Simulation summary

H2S adsorbed on Cl-terminated Si(111), with one Cl on each top Si atom, coverage 0.87 per nm², intact / r2SCAN+rVV10 / shortest adsorbate-surface S(ads)···Cl(surf) contact (non-bonded): 3.72 angstrom / maximum change in S–H bond length upon adsorption: 0.001 angstrom